Simulation summary

Crystal  System  Theory  Remark  Result
amorphous InGaZnO4  Ga atom (with a share of the trapped electrons; neighbours O at 1.84, 1.91 and 1.91 Å; nearest metal In at 2.64 Å; 1.71 Å from the defect) at an O vacancy holding one H (charge -1; as H on metal; the missing O was bonded to 1 In, 1 Ga and 1 Zn; nearest metals In at 1.6 Å, Ga at 1.7 Å, Zn at 2.5 Å, Zn at 2.7 Å and Ga at 3.7 Å)  HSE06 on r2SCAN geometries  such values missed their lab check; a learned potential made the glass; metals trap two of the electrons, and in HSE06 such forms are almost never as stable as charge +1  ⁷¹Ga QCC (C_Q) -13.2 MHz; electric field gradient asymmetry parameter 0.68
amorphous Ga2O3  Ga atom (bonded to 5 O; 3.21 Å from the defect) at an O vacancy (charge +2; the missing O was bonded to 3 Ga; nearest metals Ga at 1.8 Å, Ga at 2.2 Å, Ga at 2.4 Å, Ga at 2.4 Å and Ga at 3.2 Å)  HSE06 on r2SCAN geometries  such values missed their lab check; a learned potential made the glass; includes a lasting rearrangement of the glass  ⁷¹Ga QCC (C_Q) 17.7 MHz